Formula & Space group & System & Functional & Result \\
\hline
Rh$_3$IrSn$_4$ & Pm, no. 6 & 193Ir Mössbauer spectroscopy & r2SCAN & quadrupole splitting (Ir) -3.94 mm/s; field gradient Vzz (Ir) -25.5 ×10²¹ V/m²; field gradient's asymmetry (Ir) 0.15 \\
BaAuCmSe$_3$ & Cmcm, no. 63 & 197Au Mössbauer spectroscopy & r2SCAN+rVV10 & quadrupole splitting (Au) -1.05 mm/s; field gradient Vzz (Au) -8.85 ×10²¹ V/m²; field gradient's asymmetry (Au) 0.86 \\
Y$_2$TaIr$_3$ & P6$_3$/mmc, no. 194 & 193Ir Mössbauer spectroscopy & r2SCAN & quadrupole splitting (Ir) 2.64 mm/s; field gradient Vzz (Ir) 16.0 ×10²¹ V/m²; field gradient's asymmetry (Ir) 0.67 \\
Ba$_6$Rh$_2$Au & C2/m, no. 12 & 197Au Mössbauer spectroscopy & r2SCAN & quadrupole splitting (Au) -2.18 mm/s; field gradient Vzz (Au) -19.8 ×10²¹ V/m²; field gradient's asymmetry (Au) 0.49 \\
CsCdAuTe$_2$ & Cmme, no. 67 & 197Au Mössbauer spectroscopy & r2SCAN+rVV10 & quadrupole splitting (Au) -4.96 mm/s; field gradient Vzz (Au) -45.9 ×10²¹ V/m²; field gradient's asymmetry (Au) 0.35 \\
Ba8CuAu3 & R-3m & 197Au Mössbauer spectrum & r2SCAN+rVV10 & quadrupole splitting (Au) 0.28 mm/s; field gradient Vzz (Au) 2.68 ×10²¹ V/m²; field gradient's asymmetry (Au) 0.05 \\
La$_3$NiAu & C2/m, no. 12 & 197Au Mössbauer spectroscopy & r2SCAN & quadrupole splitting (Au) -2.18 mm/s; field gradient Vzz (Au) -19.5 ×10²¹ V/m²; field gradient's asymmetry (Au) 0.59 \\
V3PdAu & I4mm & 197Au Mössbauer spectrum & r2SCAN & quadrupole splitting (Au) -1.30 mm/s; field gradient Vzz (Au) -12.3 ×10²¹ V/m²; field gradient's asymmetry (Au) 0.00 \\